Calculated properties

(001)-oriented Hf$_6$CuZn$_5$ surface (Immm, No. 71), 6.9-Å-thick slab / rev-vdW-DF2 / average DOS within approximately ±0.2 eV of the Fermi level 1.048 states/eV per atom